Computed values

| compound | case | method | remark | Ti 2p3/2 core-level binding energy relative to E_F (calibrated against one experimental peak) [eV] |
|---|---|---|---|---|
| clean TiN(100) surface | surface Ti atom (bonded to 5 N, and to Si of the adsorbate; 0.1 Å below the adsorbate-free surface's top heavy atom; one of 2 alike) beside the adsorbed product of the step SiCl3* → SiCl2* + Cl* (earlier: Si2Cl6 dissociates at its bond to SiCl3; SiCl3 = trichlorosilyl), adsorbate coverage of 0.86 per nm² | r2SCAN ΔSCF on r2SCAN+rVV10 geometries | its lab check passed, but had no case like this; the program warned about the relaxation's electronic state; its calibration, in a metal, may not carry over; the product may have lower forms | 454.67 |